C4H4I2ZnN2 (space group Imma) was studied in HSE06+D3(BJ) (remark: doubtful: it includes the strain energy of another functional's geometry), where its formation enthalpy equals -0.16 eV per atom.
Within vdW-DF3-opt1, YGe (space group P63/mmc) (started as NiAs type) is found to have a formation enthalpy of -0.63 eV per atom.